First-principles data

Compound; Symmetry; System; Method; Computed minimum direct band gap [eV]
Ga5PAs2Sb2(11-20); R3m; 4.1 Å film; HSE03; 2.041